First-principles data

| Formula | Symmetry | System | Method | Remark | Result |
|---|---|---|---|---|---|
| amorphous Al₂O₃ surface at a coverage of 7.2 OH per nm² | - | surface O atom (bonded to H and 2 Al; donating an H bond to O; 3.4 Å below the adsorbate-free surface's top heavy atom) beside intact adsorbed Ta(NMe2)5, areal coverage of 0.45 per square nanometer | r2SCAN ΔSCF on r2SCAN+rVV10 geometries | its lab check passed, but had no case like this; one small patch, and a learned potential made the glass; the surface is metastable, as it has a lower form; partly dissociated, with a bond stretched by over 18%; at best metastable, as a reacted form is lower; a bond of the surface opens | E_B(O 1s) (adsorbate-free surface E_vac = 0, calibrated to one experimental line) 536.80 eV; ΔE_B(O 1s) relative to the substrate line 0.76 eV; O 1s core-level shift excluding final-state screening, relative to the same line of the substrate 0.36 eV; relaxation contribution to the O 1s chemical shift with respect to the substrate peak 0.40 eV |
| W(CO)6 adsorbed on bare rutile TiO2(110) | - | coverage 0.87 per nm², intact | RPBE-D3//r2SCAN+rVV10 | not checked against measurements; depends on the slab's thickness | adsorbate binding energy E_b (more negative = stronger binding) -0.67 eV |
| amorphous In-Ga-Zn oxide (In:Ga:Zn = 2:1:1) | - | Ga atom (bonded to 4 O; 3.58 Å from the defect) at interstitial H (charge +1; as a hydroxyl; nearest metals Ga at 2.4 Å, Ga at 2.6 Å, Ga at 2.8 Å, In at 3.1 Å and Zn at 3.1 Å) | DFT (r2SCAN) | not checked against measurements; a learned potential made the glass; without the cell's charged background, about 0.2 eV higher per unit of positive charge; with the core hole its sign may differ | ΔE_B(Ga 1s, initial state) with respect to the pristine-film Ga average 0.14 eV; defect-induced initial-state shift in the Ga 1s binding energy of the same atom 0.04 eV |
| bare (001) surface of monoclinic HfO₂ | - | Si atom (in F3Si; bonded to 3 F, and to O of the surface) of reacted SiF4 (split into F3Si (on Hf and O) and F (on Hf)), areal coverage of 0.95 per square nanometer | r2SCAN+rVV10 | the surface is metastable, as it has a lower form; other products may be lower | shortest Si-F bond distance 1.55 angstrom; largest bond length d(Si–F) 1.62 angstrom; d(Si–O_surf) 1.59 angstrom; height above the topmost non-hydrogen atom of the adsorbate-free surface 1.4 angstrom |
| amorphous Si2N2O with 1.7 NH2, 3.4 OH and 3.4 NH per nm² | - | reaction NH2* + H2S → SH* + NH3 (surface group's replacement), simulation box cross-sectional area: 1.18 nm2 | r2SCAN+rVV10 | its edge-sharing tetrahedra may be unusually reactive; one patch of a glass that a learned potential made | ε_HOMO of the product slab relative to the vacuum level after removal of any volatile product -5.87 eV; energy of the slab's lowest unoccupied state relative to the vacuum level after reaction and removal of any gas-phase product -1.42 eV; Δμ_⊥ per cell after the step vs. the surface before it (positive outward, any gas product removed) -0.18 e Å |
| CoSi | P213 | free-standing 0.76 nm thick (111) film, 12 atomic layers, unlike faces with the top one Co-terminated and cut 0.71 Å above the next Si layer, with 3 O atoms/nm² adsorbed in an ordered layer on the top face, 300 K, current along [1-21] | RPBE on rescaled r2SCAN geometries | not checked against measurements; functionals differ widely on its moments | ballistic conductance per width G/W at -0.2 eV relative to the Fermi level 1.68 G₀/nm; ballistic conductance per width G/W at -0.1 eV relative to the Fermi level 2.14 G₀/nm; ballistic conductance per width G/W at +0.1 eV relative to the Fermi level 2.65 G₀/nm; ballistic conductance per width G/W at +0.2 eV relative to the Fermi level 2.60 G₀/nm |
| the gas-phase dissociative ionization e⁻ + RhCp(C2H4) → RhCp⁺ + C2H4 + 2 e⁻ | - | - | CCSD(T)//ωB97X-D3(BJ) | not checked against measurements; some of this molecule's thresholds have a large triples correction | 0 K thermochemical limit for the reaction 8.46 eV |
| (100)-oriented HfF₄ surface | - | reaction Hf(THF)* + THF(g) → Hf(THF)2* at a top Hf atom (originally bonded to 6 F), periodic surface cell, 1.52 nm² in area | ωB97M-V//r2SCAN+rVV10 | not checked against measurements | ligand-uptake reaction energy -1.12 eV |
| the reaction Ti(N(CH3)2)2Cl2* → Ti(CH3NCH2)(N(CH3)2)Cl2* + H* on Al-terminated Al3Ti(110) precovered with 2.9 N(CH3)2 per nm² | - | 1.4 nm² cell | RPBE//rev-vdW-DF2 | the layer rearranges into a higher form than its reference, and a lower one may exist; the program warned about an electronic state; the reactant is unbound in this method, so this means little | reaction barrier measured from the adsorbed reactant 1.41 eV |
| gaseous Ti(NH2)2(NMe2)2 | - | name: diamidobis(dimethylamido)titanium | G0W0@ωB97X-D3(BJ)//ωB97X-D3(BJ) | not checked against measurements | binding energy of occupied level 1, counted from the highest, with levels of like energy grouped 8.1 eV; binding energy of occupied level 2, counted from the highest, with levels of like energy grouped 8.3 eV; binding energy of occupied level 3, counted from the highest, with levels of like energy grouped 8.8 eV; binding energy of occupied level 4, counted from the highest, with levels of like energy grouped 9.4 eV; binding energy of occupied level 5, counted from the highest, with levels of like energy grouped 11.1 eV; binding energy of occupied level 6, counted from the highest, with levels of like energy grouped 12.1 eV |
| Co(0001) (clean surface) | - | Ga atom (in C2H6Ga; bonded to 2 C, and to 3 Co of the surface) of the adsorbed product of the step GaMe3 → GaMe2* + Me*, areal coverage of 1.19 per square nanometer | r2SCAN on r2SCAN+rVV10 geometries | the product may have lower forms | Ga Bader charge (ground state) 0.82 e; Bader charge on core-ionised Ga, counting the hole's positive charge 0.74 e; Bader electrons gained by the adsorbate upon core-hole creation (overestimates the charge transfer) 0.99 |
| bare tetragonal SrTiO3(001), SrO-ended | - | ordered monolayer of the phosphonic acid C10H6F17O3P (R-PO(OH)2 → RPO3H* + H*, R = 1H,1H,2H,2H-perfluorodecyl, H* on a surface anion), areal density 2.2 nm⁻², 2-molecule supercell | rev-vdW-DF2 | this kind of calculation missed its lab check; such tilts were far too large; protons moved, so the layer isn't quite the equation's product; includes a rearrangement of the surface | mean θ_tilt (tail axis to surface normal) 55.5 ° |
| amorphous In-Ga-O with In:Ga = 1:5 | - | O atom (bonded to 1 In and 2 Ga; 2.59 Å from the defect) at an O vacancy holding one H (charge +1; as H on metal; the missing O was bonded to 4 Ga; nearest metals Ga at 1.9 Å, Ga at 2.2 Å, Ga at 2.3 Å, Ga at 2.5 Å and Ga at 3.3 Å) | HSE06 on r2SCAN geometries | such values missed their lab check; a learned potential made the glass | ¹⁷O C_Q 6.34 MHz |
| amorphous Ga-Zn-O with Ga:Zn = 5:1 | - | Zn atom (bonded to 4 O; 3.59 Å from the defect) at an O vacancy (charge +2; the missing O was bonded to 3 Ga; nearest metals Ga at 1.5 Å, Ga at 2.0 Å, Ga at 2.8 Å, Ga at 3.0 Å and Ga at 3.4 Å) | DFT (r2SCAN) | such values missed their lab check; a learned potential made the glass; the sign means little, as η is near 1 | C_Q(⁶⁷Zn) 8.8 MHz; EFG asymmetry parameter η 0.94 |
| NbSi₂ | #180 | vacancy-mediated migration of Sb, replacing silicon, with a silicon-site vacancy as its partner | PBEsol on r2SCAN geometries | the same calculation in r2SCAN missed its lab check | activation energy for diffusion with a frozen-in vacancy concentration 0.56 eV |
| amorphous Ga-Zn-O with Ga:Zn = 1:2 | - | O atom (bonded to 5 Zn; to 4 Zn without the defect; 2.90 Å from the defect) at interstitial H (charge -1; as H on metal; nearest metals Zn at 1.6 Å, Zn at 2.0 Å, Zn at 2.4 Å, Ga at 2.5 Å and Ga at 2.9 Å) | DFT (r2SCAN) | such values missed their lab check; a learned potential made the glass; usually not the lowest form at this charge; includes a lasting rearrangement of the glass | ¹⁷O C_Q -1.07 MHz; EFG asymmetry parameter η 0.84 |
| TiSi₂ | #63 | vacancy-mediated migration of Co, on the Ti site, paired with a V_Ti, axes a < c < b | RPBE on r2SCAN geometries | the same calculation in r2SCAN missed its lab check; an upper bound; a lower path may be missing | activation energy for diffusion with a frozen-in vacancy concentration 3.54 eV |
| amorphous In-Zn-O with In:Zn = 1:5 | - | O atom (bonded to 4 Zn; 3.65 Å from the defect) at interstitial H (charge +1; as a hydroxyl; nearest metals Zn at 2.3 Å, Zn at 2.4 Å, Zn at 2.6 Å, Zn at 2.7 Å and Zn at 2.8 Å) | HSE06 on r2SCAN geometries | such values missed their lab check; a learned potential made the glass; includes a lasting rearrangement of the glass; the sign means little, as η is near 1 | ¹⁷O C_Q -0.87 MHz |
| amorphous oxide with a metal composition of In:Ga:Zn = 1:1:2 | - | O atom (bonded to 1 Ga and 2 Zn at 1.82 to 1.94 Å), defect-free quenched configuration #7 | HSE06 on r2SCAN geometries | such values missed their lab check; a learned potential made the glass | ¹⁷O C_Q 5.67 MHz |
| BeO (wurtzite), Zn content 33.3% of cation sites | - | 0 GPa, one Be₃₂Zn₁₆O₄₈ quasirandom supercell, lowest of the unconstrained ferroelectric switching paths found, 48 formula units | HSE06 on r2SCAN+rVV10 geometries | not checked against measurements | switching barrier E_b 32.5 meV per formula unit |
| wurtzite AlN | #186 | La incorporated on the Al sublattice, uncharged | PBEsol (partly with r2SCAN force constants) + T-matrix | not checked against measurements; from a small supercell, whose images affect the defect strongly | lowest resonant phonon-scattering frequency, sharp or broad, from the scattering phase shifts 2.6 THz |
| Pt(111) surface with a 1/4 ML (2×2) oxygen overlayer in fcc hollow sites | - | C atom (in C2H3O; bonded to 3 H and C) of reacted acetic acid (split into C2H3O (on O and Pt) and OH (on Pt)), areal coverage of 0.94 per square nanometer | r2SCAN ΔSCF on r2SCAN+rVV10 geometries | other products may be lower | C 1s core-level binding energy relative to E_F (calibrated against one experimental peak) 284.35 eV |
| diffusion of subsurface H toward the Rh(100) surface | - | the weakest-bound atom of a 15.5 H atoms/nm² adlayer (9 per cell), others kept on the surface, from its most stable site 2.15–4.3 Å deep to its most stable site within 2.15 Å below the surface, tunnelling neglected | BEEF-vdW + harmonic transition-state theory on rescaled rev-vdW-DF2 geometries and vibrations | not checked against measurements | base-10 logarithm of the rate constant in s⁻¹ at 200 °C 7.5; base-10 logarithm of the rate constant in s⁻¹ at 300 °C 8.4; base-10 logarithm of the rate constant in s⁻¹ at 400 °C 9.1 |
| WO₂Cl₂ + GeH₂ → WO₂(GeH₂Cl)Cl (insertion, gas phase) | - | - | ωB97X-D3(BJ) | - | Hirshfeld charge on W in the product 0.68 e; Hirshfeld charge on Ge in the product 0.25 e |
| GaN(0001), with three Cl for every four top Ga atoms | - | recoil ejection of Ga from the surface, kick along the outward normal to the Ga atom, which has 3 Ga-N and 2 Ga-Cl bonds to the surface and lies 2.12 Å below the highest atom, 1.05 nm² cell at 0 K, one trajectory after a recoil of 7.093 eV, the departing fragment being the kicked atoms with any ligands that hung on them, less any that have broken away | r2SCAN molecular dynamics | may be off, as the trajectory didn't conserve energy well | kinetic energy associated with the fragment's normal velocity at 219.34 fs 0.37 eV; kinetic energy associated with the fragment's normal velocity at 373.72 fs 0.15 eV; kinetic energy associated with the fragment's normal velocity at 424.24 fs 0.32 eV; kinetic energy associated with the fragment's normal velocity at 488.8 fs 0.27 eV |
| (101)-oriented alpha-cristobalite SiO₂ with 4.9 Q3 Si-OH surface sites per nm² | - | band of the bend of OH bonded to Si (mixed with the Si-O stretch of OH bonded to Si; motion of the slab's own bonds; 3 modes per cell) at the reacting site after the step Ga-O-H* + HfCl4 → Ga-O-HfCl3* + HCl (earlier: GaMe3 binds at O-H and loses Me as CH4, then H2O replaces the grafted group's Me with OH, releasing CH4 (twice)), computational cell 1.6 nm² in area | rev-vdW-DF2 | such values missed their lab check in r2SCAN+rVV10; the product may have lower forms | intensity-weighted mean harmonic frequency 867 cm^-1 |
| amorphous In-Ga-Zn oxide (In:Ga:Zn = 5:1:6) | - | mean spectrum of 8 random O atoms, defect-free, quenched sample 6, 1 eV broadening, energy scale calibrated to ZnO's measured peak | LAK with a full core hole on r2SCAN geometries | such values missed their lab check; a learned potential made the glass | X-ray absorption onset E_onset at the O K edge (0.25 Mb criterion) 531.71 eV; center of gravity of the O K-edge absorption from 528 to 548 eV 538.36 eV; O K-edge absorption peak energy (single peak) 534.0 eV |
| bare GeO₂ rutile (110) | - | etch step CH3F(g) → CH3 (on 1 O) + F (on 1 Ge) (CH3F breaking its C-F bond), simulation box with 1.07 nm² in-plane area | r2SCAN+rVV10 | sensitive to the slab's thickness; charges from the smooth valence density | q_Bader(reacting Ge) at the TS 2.59 e; q_Bader(reacting O) at the TS -1.18 e; q_Bader(reacting C) at the TS 0.01 e; q_Bader(reacting F) at the TS -0.69 e |
| amorphous In-Ga-O with In:Ga = 2:1 | - | O atom (bonded to 4 In; 3.26 Å from the defect) at interstitial H (charge -1; as H on metal; nearest metals In at 1.8 Å, In at 1.9 Å, In at 2.9 Å, In at 3.0 Å and Ga at 3.7 Å) | DFT (r2SCAN) | such values missed their lab check; a learned potential made the glass; usually not the lowest form at this charge | ¹⁷O C_Q 3.38 MHz; EFG asymmetry parameter η 0.12 |
| CH₄* → CH₃* + H* on Al/Cu-terminated θ-CuAl₂(101) | - | - | r2SCAN+rVV10//rev-vdW-DF2 | not checked against measurements | energy change of the surface reaction, each species adsorbed on its own -0.12 eV |
| β-Ga₂O₃(010) slab with a fluorinated surface holding 11.6 F per nm² | - | reaction Ga* + 3 F* + 2 THF(g) → Ga vacancy + GaF3(THF)2(g) at a top Ga atom (originally bonded to 3 F and 2 O), periodic surface cell, 1.37 nm² in area | HSE06-D3(BJ)//r2SCAN+rVV10 | not checked against measurements; the surface is metastable, as it has a lower form | overall ΔE per removed atom 2.29 eV |
| bare Ru(0001) | - | band of the symmetric Ru-Ti stretch of Ti bonded to two Cl and four Ru (mixed with the symmetric Ti-Cl stretch of Cl bonded to Ru and Ti; one mode per cell) at the reacting site before the step TiCl2* → TiCl* + Cl* (earlier: TiCl4 dissociates at its bond to Cl, then the fragment gives Cl to the face), 1.0 nm² cell | r2SCAN+rVV10 | - | average length of the stretching bonds 2.438 angstrom; longitudinal interatomic force constant (Cartesian IFC) of the bond 4.4 eV/Å²; contribution of the assigned motion to the band 35 % |